Computed values

LiSnBr₃ (space group P2₁/m, #11) by DFT-HSE06 => mean atomic volume 33.3 A^3/atom
Pb6S3Se2Te (space group C2/m) by CAM-B3LYP => calculated Eg (direct) 3.376 eV